Simulation summary

At the HSE06 ΔSCF level, an N atom (bonded to 1 Al at 1.82 Å and 2 Ga at 1.85 to 1.87 Å; 3.6 Å from the defect's centre; 0.9 Å into the Al0.25Ga0.75N from the interface at the N face (000-1) of Al0.25Ga0.75N) at an N vacancy (charge +1; 2.3 Å into the amorphous Si3N4 from the interface at the N face (000-1) of Al0.25Ga0.75N) in a stack of Si3N4 on the polar faces of Al0.25Ga0.75N (remark: atoms' shifts narrowly missed their lab check; one small model of the interface; includes a wider rearrangement of the stack; a bond of the stack has broken; a lower structure may be missing) shows a N 1s BE shift vs. the same atom without the defect of -2.29 eV.
According to r2SCAN, an O atom (bonded to 3 Ga at 1.87 to 1.94 Å) in amorphous Ga-Zn oxide (Ga:Zn = 1:1) (defect-free, quenched sample 4) (remark: such values missed their lab check; a learned potential made the glass) has a ¹⁷O NMR quadrupolar coupling parameter C_Q of 5.28 MHz and a quadrupolar asymmetry of 0.25.
At the r2SCAN level, titanium diffusion by exchange with a vacancy in Hf in P6_3/mmc (substituting for Hf, as a complex with a vacant Hf site) shows a transition-state titanium magnetic moment of 1.27 μ_B, a defect relaxation volume in the saddle-point configuration of -10.7 Å³ and a minimum Ti-Hf distance at the transition state of 2.84 angstrom.
According to rev-vdW-DF2, AlHCl adsorbed on the (100) facet of NiAl with Al as the terminating layer has a Bader charge on the adsorbate (net) of -0.70 e, a change in work function due to adsorption of one adsorbate per 1.0 nm² of 0.80 eV and a highest-frequency harmonic mode of the adsorbate of 1476 cm^-1.
According to RPBE, Ga migration along the Σ5 (210)[001] symmetric tilt grain boundary in fcc Cu (remark: the same calculation in r2SCAN missed its lab check; may depend on the cell's width) has an Em(Ga_i) along [1-20], interstitial or interstitialcy of 0.83 eV.
At the G0W0@ωB97X-D3(BJ)//ωB97X-D3(BJ) level, gaseous Rh(iPr-amd)(CO) (name: carbonyl(N,N'-diisopropylacetamidinato)rhodium) (remark: not checked against measurements) shows an electron binding energy of occupied level 25, numbered downward from the highest with degenerate levels taken together of 20.2 eV, an electron binding energy of occupied level 26, numbered downward from the highest with degenerate levels taken together of 22.3 eV, an electron binding energy of occupied level 27, numbered downward from the highest with degenerate levels taken together of 23.6 eV, an electron binding energy of occupied level 28, numbered downward from the highest with degenerate levels taken together of 25.0 eV, an electron binding energy of occupied level 29, numbered downward from the highest with degenerate levels taken together of 26.9 eV and an electron binding energy of occupied level 30, numbered downward from the highest with degenerate levels taken together of 29.1 eV.
At the RPBE at r2SCAN's lattice level, a vacancy–sulfur defect pair (Vac_As–S_As) in CuAu-I ordered GaInAs2 (In/Ga alternating (001) planes (ordered model, real alloy largely random), q = 0, C1 point symmetry) shows a mean bond length d_S–Ga from the defect S to its 2 nearest Ga atoms (64-atom host supercell, 1×1×1 k-mesh) of 2.439 angstrom.
At the LC-ωPBE-D3(BJ)/SMD//B3LYP-D4 level, the aqueous cleavage of the Ge-O bond of Ge(GeH3)3-OH (a cluster model of germanium) by F⁻ (microsolvated by 3 extra waters, 1 mol/L etchant, associative route) (remark: this method missed its lab check; in ωB97M-V/SMD it lies below a neighboring minimum, so is no barrier from that side) shows a ΔG_TS2 (Ge-O breaking + H transfer, T = 25 °C, relative to the free reactants) of 79.3 kJ mol⁻¹.
According to PBEsol on HSE06 geometries, a tantalum–lanthanum defect pair (Ta_Hf–La_Zr) in ZrHfO4 in Pc (polar orthorhombic phase, Hf and Zr in alternate (001) planes, charge +1, spin 1/2, about C1 symmetry, nucleus: Hf with 7 O at 2.01 to 2.33 Å, 2.08 Å from the atom with the most spin) (remark: a lower, rearranged state exists; the isotropic part lacks core polarization) has an isotropic component of the ¹⁷⁷Hf hyperfine tensor of -16.1 MHz and a ¹⁷⁷Hf dipolar HFC A_dip (A∥ = A_iso + 2A_dip) of -0.79 MHz.
According to LAK on r2SCAN geometries, an In atom (bonded to 5 O; 3.29 Å from the defect) at an O vacancy with one H 2.5 Å away (charge -1; as H on metal; the missing O was bonded to 2 In, 1 Ga and 1 Zn; the metals nearest to the vacant site are In at 1.8 Å, In at 1.9 Å, In at 2.7 Å, In at 3.3 Å and Ga at 3.6 Å) in amorphous In-Ga-Zn oxide (In:Ga:Zn = 5:1:3) (remark: such values missed their lab check, which had only other elements; a learned potential made the glass; it may ionize in a larger cell; metals trap two of the electrons, and in HSE06 such forms are almost never as stable as charge +1) has a ¹¹⁵In nuclear quadrupole coupling constant (C_Q) of -207 MHz.
At the HSE06 level, N on O's site next to Na on Mg's site in MgO in Fm-3m (charge 0, spin 1, about C2v symmetry, nucleus: N with 5 Mg at 2.19 to 2.22 Å and 1 Na at 2.24 Å, part of the defect and with the most spin) shows a l = 1 component of the spin population in the atom's PAW sphere of 1.053 electrons.
At the r2SCAN+rVV10//rev-vdW-DF2 level, the reaction HfCp2* → Hf(cyclo[CCHCHCHCH])(Cp)* + H* on Si-terminated HfSi(210) (axes b < c < a) (remark: this method puts whole depositions too far uphill) shows a reaction energy for separately adsorbed reactants and products of -0.60 eV.